At the r2SCAN molecular dynamics level, the recoil ejection of N from the surface of initially bare cubic TaN(100), then modified (added O: 5.2 per nm²) (single trajectory, N bonded to 3 Ta atoms of the slab and 0.81 Å lower than the highest atom, given 10.39 eV of kinetic energy along the outward normal, 0.77 nm² supercell, T = 0 K) shows a nitrogen height increase Δh at 57.82 fs of 3.54 Å and a nitrogen height increase Δh at 73.14 fs of 4.04 Å.